Computed values

formula	space group	theory	remark	mixing energy relative to Ti2Cu and Ti2Cd in the I4/mmm structure [meV/atom]
Ti8CdCu3	C2/m	optB88-vdW	doubtful: it includes the strain energy of another functional's geometry	40.99